HSE06 predicts that V_O near the a-La₂O₃/a-HfO₂ interface (5.2 Å into the amorphous HfO2 from interface 2, at a site bonded to 3 Hf) (remark: one site in one model; this method missed its lab check) has an A_iso(177Hf) of the atom with the highest spin population, q = +1 of 150.5 MHz.
HSE06 predicts that interstitial H near the orthorhombic Hf₀.₅Zr₀.₅O₂(100)/amorphous SiO₂ interface (1.8 Å into the amorphous SiO2 from interface 1, bonded to 1 O at charge +1, bonded to 1 Si at charge -1) (remark: one site in one model; the H stays a proton, with its electrons on the stack's own atoms; this method missed its lab check) has an A_iso(177Hf) of the atom with the highest spin population, q = 0 of 325.9 MHz.